Calculated properties

Compound; Symmetry; Functional; Result
NaLi2BeAlS4; P21; r²SCANh; "calculated least direct gap 5.25 eV; density 1.92 g/cm³; energy above competing phases 37 meV/atom"
CrBaI4; I4_1md, #109; PBE; calculated least direct gap 1.10 eV
AlMg2AgS4; Pmn2_1, #31; HSE06; calculated least direct gap 3.91 eV
Al2Si2O7; C2/m, #12; HSE06; calculated least direct gap 7.30 eV
InRbH2; Pnma, #62; HSE06; calculated least direct gap 2.00 eV
BOF; I-4, #82; r²SCAN0; "calculated least direct gap 9.92 eV; density 1.73 g/cm³; energy above competing phases 9 meV/atom"
FeKS2; C2/c, #15; HSE06; calculated least direct gap 2.59 eV
SiB2O5; C2, #5; r²SCAN0; "calculated least direct gap 10.33 eV; density 3.15 g/cm³"
K2BrCl; R3m; HSEsol; "calculated least direct gap 5.47 eV; density 2.45 g/cm³; energy above competing phases 19 meV/atom"
CoReF6; R-3; r2SCAN; calculated least direct gap 1.73 eV
CdBa2Sb2; Ibam, #72; HSE06; calculated least direct gap 0.97 eV
LaO2; C2/m, #12; HSE06; calculated least direct gap 4.25 eV